Computed values

According to r2SCAN+U, CrF<sub>6</sub>FeLi (space group Cmmm, No. 65) has a mass density of 3.76 g/cc.
According to r2SCAN, BaCoCuO<sub>5</sub>Y (space group P4/nmm, No. 129) has a formation energy from the elements of -2.29 eV/atom.
According to HSE06, Ag<sub>2</sub>Be<sub>3</sub>Te<sub>4</sub> (space group P-4m2, No. 115) has a calculated lowest direct bandgap of 1.80 eV.
According to r2SCAN, BrMoS (space group F-43m, No. 216) has a mass density of 5.49 g/cc, an energy above the lowest-energy combination of other phases of -24 meV per atom and a cohesion energy of 4.23 eV/atom.
According to r2SCAN+U, MnO<sub>6</sub>ReSr<sub>2</sub> (space group R-3, No. 148) has a largest local moment of 4.13 μB, a magnetisation μ<sub>0M</sub> of 0.37 T, a Fermi-level spin polarization magnitude of 100 % and a magnetic energy difference ΔE = E<sub>other</sub> − E<sub>FM</sub> (lowest-energy other order) of 56 meV per magnetic atom. Experiment gives MnO6ReSr2 (double perovskite, P21/c) a saturation moment per atom of 0.28 μB (4.2 K, at 5 T).
At the an optimally tuned hybrid with spin-orbit coupling level, AlN<sub>3</sub>SiSr (space group P2<sub>1</sub>, No. 4) shows a calculated band gap E<sub>g</sub> of 5.20 eV.
According to HSE06, Ba4AsF11 (space group I4) has a calculated band gap E<sub>g</sub> of 6.36 eV.
According to HSE06, RbMnCrSe2 (space group P3m1) has a calculated lowest direct bandgap of 0.42 eV.
According to r2SCAN, Ni<sub>3</sub>V (space group I4/mmm, No. 139) has a largest local moment of 0.45 μB, a magnetisation μ<sub>0M</sub> of 0.00 T, a Fermi-level spin polarization magnitude of 0.0 % and a magnetic energy difference ΔE = E<sub>other</sub> − E<sub>FM</sub> (lowest-energy other order) of -6 meV per magnetic atom.
At the PBE level, HgLa<sub>3</sub>N (space group Pm-3m, No. 221) shows a mass density of 7.85 g/cc, an energy above the lowest-energy combination of other phases of -58 meV per atom, a cohesion energy of 4.41 eV/atom and a DOS at the Fermi level of 0.84 per eV per atom.
At the r2SCAN level, CaCr<sub>3</sub>Fe<sub>2</sub>O<sub>8</sub> (space group R-3m, No. 166) shows a mass density of 4.73 g/cc, a cohesion energy of 5.41 eV/atom and a DOS at the Fermi level of 0.63 per eV per atom.
At the HSE06 level, orthorhombic BF<sub>4</sub>Na shows a formation energy from the elements of -3.10 eV/atom. As measured, it has a formation enthalpy of -1844.7 kJ/mol, or -3.1865 eV/atom (298 K).